According to r2SCAN, neutral v_La in La-Y-Sn compound La₃Y₂Sn₃ (P6₃/mcm) (32-atom cell) has a mean outward shift of the defect site's first shell of neighbours of -0.019 Å and a largest shift of a host atom of 0.157 Å.
At the r2SCAN level, the (101̄0) face of Cu-Al compound Cu₅Al (P6̄2m) (15.3 Å film) shows a theoretical band gap of 0.00 eV.
According to LDA, the (110) face of Rh-Cu compound RhCu (I4₁/amd) (11.7 Å film) has a work function of 4.77 eV.
According to mBEEF, Ag substituting for Ti in NiAs-type TiSe (P63/mmc) (1 in 18) (remark: doubtful: it includes the strain energy of another functional's geometry) has a substitution energy of 2.13 eV.